DLPNO-CCSD(T)/CBS//B3LYP-D4 plus ωB97M-V/SMD solvation run on the aqueous reaction SiF(NHSiH3)3 + H3PO4 → SiH3(NH2) + SiF(NHSiH3)2(OP(O)(OH)2), undissociated molecules at 1 mol/L in pure water, no explicit solvent (remark: checked against only a few measurements) finished: ΔG at 25 °C = -29.2 kJ/mol
LC-ωPBE-D3(BJ)/SMD//B3LYP-D4 run on formation of SiH2(NH2)(GeH3) and GeH4 from NH3 and SiH2(GeH3)2 in aqueous solution, in pure water, 1 M undissociated molecules, continuum solvation only (remark: checked against only a few measurements) finished: ΔG at 25 °C = -14.1 kJ/mol
ωB97M-V/C-PCM//B3LYP-D4 run on aqueous reaction H2O2 + H12Si6 (SMILES [SiH2]1[SiH2][SiH2][SiH2][SiH2][SiH2]1) → H2O + H12OSi6 (SMILES O1[SiH2][SiH2][SiH2][SiH2][SiH2][SiH2]1), in pure water, 1 M undissociated molecules, continuum solvation only (remark: checked against only a few measurements) finished: ΔG at 25 °C = -479.1 kJ/mol
LC-ωPBE-D3(BJ)/SMD//B3LYP-D4 run on formation of SiF4 and NH3 from HF and SiF3(NH2) in aqueous solution, in pure water, 1 M undissociated molecules, continuum solvation only (remark: checked against only a few measurements; the continuum hydrates HF too weakly) finished: ΔG at 25 °C = -36.7 kJ/mol
PBE0-D3(BJ)/SMD//B3LYP-D4 run on the aqueous reaction H3PO4 + Sn(OH)3(OIn(OH)2(H2O)) → P(O)(OH)2(OIn(OH)2(H2O)) + Sn(OH)4, undissociated molecules at 1 mol/L in pure water, no explicit solvent (remark: checked against only a few measurements) finished: ΔG at 25 °C = -45.0 kJ/mol
ωB97M-V/SMD//B3LYP-D4 run on the aqueous reaction CH3C(O)OOH + SiF3(Si(SiH3)3) → CH3COOH + SiF3(OSi(SiH3)3), undissociated molecules at 1 mol/L in pure water, no explicit solvent (remark: checked against only a few measurements) finished: ΔG at 25 °C = -500.3 kJ/mol, electronic energy difference ΔEel (products minus reactants) = -505.8 kJ/mol
LC-ωPBE-D3(BJ)/SMD//B3LYP-D4 run on the aqueous reaction HBr + Mo(O)2(OH)(OMo(O)2(OH)) → Mo(O)2Br(OH) + Mo(O)2(OH)2, undissociated molecules at 1 mol/L in pure water, no explicit solvent (remark: checked against only a few measurements) finished: ΔG at 25 °C = -6.2 kJ/mol
DLPNO-CCSD(T)/CBS//B3LYP-D4 plus ωB97M-V/SMD solvation run on the aqueous reaction HCl + Si(OH)3(SiH3) → SiCl(OH)3 + SiH4, undissociated molecules at 1 mol/L in pure water, no explicit solvent (remark: checked against only a few measurements) finished: ΔG at 25 °C = -115.4 kJ/mol
DLPNO-CCSD(T)/CBS//B3LYP-D4 plus ωB97M-V/SMD solvation run on the aqueous reaction H2SO4 + Si(OH)2(OSiH3)2 → Si(OH)2(OSiH3)(OS(O)2(OH)) + SiH3(OH), undissociated molecules at 1 mol/L in pure water, no explicit solvent (remark: checked against only a few measurements) finished: ΔG at 25 °C = 21.8 kJ/mol
PBE0-D3(BJ)/SMD//B3LYP-D4 run on the aqueous reaction NH2OH + Si(OH)3(N(SiH3)2) → Si(OH)3(ONH2) + SiH3(NHSiH3), undissociated molecules at 1 mol/L in pure water, no explicit solvent (remark: checked against only a few measurements) finished: ΔG at 25 °C = -21.7 kJ/mol
r2SCAN-D4/SMD//B3LYP-D4 run on the aqueous reaction H2O2 + H14Si9 (SMILES [SiH2]1[SiH]2[SiH2][SiH]3[SiH2][SiH]1[SiH2][SiH]3[SiH2]2) → H2O + H14OSi9 (SMILES O1[SiH]2[SiH2][SiH]3[SiH2][SiH]1[SiH2][SiH]([SiH2]2)[SiH2]3), undissociated molecules at 1 mol/L in pure water, no explicit solvent (remark: checked against only a few measurements) finished: ΔG at 25 °C = -460.6 kJ/mol
r2SCAN-D4/SMD//B3LYP-D4 run on formation of SiH3(NH2) and SiF(NH2)2(NHSiH3) from HF and Si(NH2)2(NHSiH3)2 in aqueous solution, in pure water, 1 M undissociated molecules, continuum solvation only (remark: checked against only a few measurements; the continuum hydrates HF too weakly) finished: ΔG at 25 °C = -86.6 kJ/mol
DLPNO-CCSD(T)/CBS//B3LYP-D4 plus ωB97M-V/SMD solvation run on process HF + Ti(OH)2(OOH)(NHTi(OH)3) → TiF(OH)2(OOH) + Ti(OH)3(NH2) in the aqueous phase, in pure water, 1 M undissociated molecules, continuum solvation only (remark: checked against only a few measurements; the continuum hydrates HF too weakly) finished: ΔG at 25 °C = -100.4 kJ/mol
r2SCAN-D4/SMD//B3LYP-D4 run on formation of GeH4 and GeF(OH)3 from HF and Ge(OH)3(GeH3) in aqueous solution, in pure water, 1 M undissociated molecules, continuum solvation only (remark: checked against only a few measurements; the continuum hydrates HF too weakly) finished: ΔG at 25 °C = -33.6 kJ/mol
ωB97M-V/SMD//B3LYP-D4 run on formation of H2O and InCl2(OAsH2)(H2O) from H2O2 and InCl2(AsH2)(H2O) in aqueous solution, in pure water, 1 M undissociated molecules, continuum solvation only (remark: checked against only a few measurements) finished: ΔG at 25 °C = -260.7 kJ/mol, electronic energy difference ΔEel (products minus reactants) = -270.8 kJ/mol
LC-ωPBE-D3(BJ)/SMD//B3LYP-D4 run on formation of H2O and GaCl2(OAsH2)(H2O) from H2O2 and GaCl2(AsH2)(H2O) in aqueous solution, in pure water, 1 M undissociated molecules, continuum solvation only (remark: checked against only a few measurements) finished: ΔG at 25 °C = -313.8 kJ/mol
PBE0-D3(BJ)/SMD//B3LYP-D4 run on process H2O + Nb(O)(OH)2(NHNb(O)(OH)2) → Nb(O)(OH)2(NH2) + Nb(O)(OH)3 in the aqueous phase, in pure water, 1 M undissociated molecules, continuum solvation only (remark: checked against only a few measurements) finished: ΔG at 25 °C = -59.4 kJ/mol
LC-ωPBE-D3(BJ)/SMD//B3LYP-D4 run on process H2O + Si(OH)3(OBF(OH)) → BF(OH)2 + Si(OH)4 in the aqueous phase, in pure water, 1 M undissociated molecules, continuum solvation only (remark: checked against only a few measurements) finished: ΔG at 25 °C = -11.0 kJ/mol
LC-ωPBE-D3(BJ)/SMD//B3LYP-D4 run on SiF3(OSiH3)(aq) + H2SO4(aq) → SiF3(OS(O)2(OH))(aq) + SiH3(OH)(aq), in pure water, 1 M undissociated molecules, continuum solvation only (remark: checked against only a few measurements) finished: ΔG at 25 °C = 52.9 kJ/mol
r2SCAN-D4/SMD//B3LYP-D4 run on the aqueous reaction H2SO4 + Si(OH)(OSiH3)3 → Si(OH)(OSiH3)2(OS(O)2(OH)) + SiH3(OH), undissociated molecules at 1 mol/L in pure water, no explicit solvent (remark: checked against only a few measurements) finished: ΔG at 25 °C = 23.6 kJ/mol
ωB97M-V/C-PCM//B3LYP-D4 run on formation of SiH(OH)(OSiH3)2 and SiH4 from H2O and SiH(SiH3)(OSiH3)2 in aqueous solution, in pure water, 1 M undissociated molecules, continuum solvation only (remark: checked against only a few measurements) finished: ΔG at 25 °C = -136.9 kJ/mol
LC-ωPBE-D3(BJ)/SMD//B3LYP-D4 run on process H2O2 + Hf(OH)3(OHf(OH)3) → Hf(OH)3(OOH) + Hf(OH)4 in the aqueous phase, in pure water, 1 M undissociated molecules, continuum solvation only (remark: checked against only a few measurements) finished: ΔG at 25 °C = 6.7 kJ/mol
DLPNO-CCSD(T)/CBS//B3LYP-D4 plus ωB97M-V/SMD solvation run on aqueous reaction Si(CH3)(OCH3)2(CH2OC(O)(C(CH3)(=CH2))) + H2O → Si(OH)(CH3)(OCH3)(CH2OC(O)(C(CH3)(=CH2))) + CH3OH, in pure water, 1 M undissociated molecules, continuum solvation only (remark: checked against only a few measurements) finished: ΔG at 25 °C = -8.5 kJ/mol
ωB97M-V/C-PCM//B3LYP-D4 run on formation of SiH2(OH)2 and SiH4 from H2O and SiH2(OH)(SiH3) in aqueous solution, in pure water, 1 M undissociated molecules, continuum solvation only (remark: checked against only a few measurements) finished: ΔG at 25 °C = -123.4 kJ/mol